With ωB97M-V//r2SCAN+rVV10, we obtain for AlMe2Cl adsorbed on α-cristobalite SiO2(101) with 4.9 OCH3 per nm² (coverage 0.61 per nm², intact) (remark: not checked against measurements; distant slab atoms move, so it may depend on the cell's size; counts from the monomer, though the vapour can be largely dimers; at best metastable, as a reacted form is lower in r2SCAN+rVV10) an adsorption energy (negative if bound) of -1.27 eV.